Simulation summary

Formula, Space group, Case, Method, Remark, Formation energy [eV]
NbTaCN, "R3m, #160", "neutral boron at an interstitial site (B(i)), 28-atom cell, from the pure elements", MACE-MPA-0 (machine-learned potential), -, 2.40
Ca2SnPCl3, P4/mmm, "neutral Cu interstitial, 28-atom cell, from the pure elements", DFT-PBEsol, doubtful: it includes the strain energy of another functional's geometry, 2.80
tungsten trioxide, "Cmmm, #65", "neutral vacancy on the tungsten sublattice (VW), under +0.75% of biaxial strain in the (110) plane, 32-atom cell, W-rich", DFT-PBEsol, doubtful, 17.86
TiZrHf2O8, "Pm, #6", "neutral vacancy on the oxygen sublattice (VO) (next to 2 Hf and 1 Zr), 24-atom cell, from the pure elements", DFT-PBEsol, doubtful: it includes the strain energy of another functional's geometry, 6.18
Ti2HfSrBa2O9, "P3m1, #156", "neutral strontium interstitial (Sr(i)), 30-atom cell, from the pure elements", DFT-PBE, -, 4.97
magnesium metasilicate, "R32, #155", "neutral magnesium-on-silicon antisite defect (MgSi), 40-atom cell, from the pure elements", DFT-PBEsol, doubtful: it includes the strain energy of another functional's geometry, 4.32
NaCuO, I4/mmm, "neutral O vacancy, 36-atom cell, from the pure elements", MACE-MPA-0 (machine-learned potential), -, 4.56
W2Ta2CN3, "Cmm2, #35", "neutral tungsten-on-tantalum antisite defect (WTa), 32-atom cell, from the pure elements", DFT-r2SCAN, -, 2.00
WTi, "Pm-3m, #221", "neutral vacancy on the tungsten sublattice (VW), 32-atom cell, W-rich", LAK, doubtful: it includes the strain energy of another functional's geometry, 1.44
SiGeO4, "Cmmm, #65", "neutral vacancy on the oxygen sublattice (VO) (next to 1 Ge and 2 Si), 24-atom cell, from the pure elements", SevenNet-0 (machine-learned potential), -, 4.59
PbTiSb2, R3m, "neutral Ti-on-Pb antisite, 28-atom cell, from the pure elements", PET-OMat-S (machine-learned potential), -, 0.33
Hf3S5Te, -, "neutral S vacancy (site 4 of 5) in a sheet, 27-atom cell, from the pure elements", r2SCAN+rVV10, doubtful: it includes the strain energy of another functional's geometry, 4.64
Bi4P2Te5Se, P3m1, "neutral Bi vacancy (site 1 of 4), 36-atom cell, from the pure elements", PW91, -, 1.59
Mo2S3Se, "Pmm2, #25", "neutral vacancy on the sulfur sublattice (VS) (site 2 of 3), 24-atom cell, from the pure elements", MACE-MPA-0+D3(BJ) (machine-learned potential), -, 3.01
MoWC2, "Pmm2, #25", "neutral carbon interstitial (C(i)), 32-atom cell, from the pure elements", PET-OMAD-S (machine-learned potential), -, 4.72
TaN, P-6m2, "neutral B interstitial, under -2.4% of biaxial strain in the (0001) plane, 36-atom cell, N-rich", DFT-r2SCAN, -, 6.69
AlB2-type TiB2, P6/mmm, "neutral C interstitial, 24-atom cell, B-rich", PET-MAD-S 1.6 (machine-learned potential), -, 5.62
δ′-Ti2N, I41/amd, "neutral Ti interstitial, 30-atom cell, N-rich", WC, doubtful: it includes the strain energy of another functional's geometry, 6.58
GeSi7, "P-4m2, #115", "neutral germanium interstitial (Ge(i)), under -3% of biaxial strain in the (001) plane, 32-atom cell, Si-rich", SevenNet-l3i5 (machine-learned potential), -, 3.39
CuAl3, P-3m1, "neutral Al vacancy (next to 12 Al), 36-atom cell, Cu-rich", DFT-PBEsol, -, 0.76
GaAl3PSbAs2, Amm2, "neutral Ga-on-Al antisite (next to 2 As and 2 P), 32-atom cell, from the pure elements", DFT-PBE, -, 0.36
tetragonal silver indium sulfide, -, "neutral vacancy on the sulfur sublattice (VS), 32-atom cell, from the pure elements", MACE-MPA-0 (machine-learned potential), -, 1.80
Nb2W3, I4/mmm, "neutral W vacancy (next to 8 W), 25-atom cell, W-rich", rev-vdW-DF2, doubtful: it includes the strain energy of another functional's geometry, 4.72
MgAl2S2Se2, I41md, "neutral Al vacancy, 28-atom cell, from the pure elements", DFT-r2SCAN, doubtful: it includes the strain energy of another functional's geometry, 5.85